Simulation summary

monoclinic SrZnWO5 in C2/c, no. 15 was studied in HISS, where its minimum optical phonon frequency ω_min at the Γ point (imaginary modes negative) equals -155.6 cm-1.
Within r2SCAN, monoclinic Rb2PbI4 in C2/m, no. 12 is found to have a minimum optical phonon frequency ω_min at the Γ point (imaginary modes negative) of 31.58 cm-1.
tetragonal WO3 in P4/ncc (+1.5% uniaxial strain along [110]) was studied in PBEsol, where its minimum optical phonon frequency ω_min at the Γ point (imaginary modes negative) equals -195.6 cm-1.
Within PET-OMat-S (machine-learned potential), L12 TiPt3 in Pm-3m (+2% uniaxial strain along [111], other dimensions held) is found to have a minimum optical phonon frequency ω_min at the Γ point (imaginary modes negative) of 89.84 cm-1.
Within r2SCAN, LuSb2O4Cl in P4/mmm (+2.4% biaxial strain in the (100) plane) is found to have a minimum optical phonon frequency ω_min at the Γ point (imaginary modes negative) of 60.18 cm-1, an average electronic part of the relative permittivity of 5.389 and an orientationally averaged refractive index in the long-wavelength limit of 2.321.
Within MACE-MPA-0 (machine-learned potential), rhombohedral GaBP2 in R3m, no. 160 is found to have a minimum optical phonon frequency ω_min at the Γ point (imaginary modes negative) of 118.3 cm-1.
Within HSE06, tetragonal ordered Zr2Sn0.75Ge0.25 in P422, no. 89 is found to have a minimum optical phonon frequency ω_min at the Γ point (imaginary modes negative) of 85.27 cm-1.
Within MACE-MPA-0 (machine-learned potential), tetragonal Ti3HfCN3 in P4mm, no. 99 is found to have a minimum optical phonon frequency ω_min at the Γ point (imaginary modes negative) of 120.6 cm-1.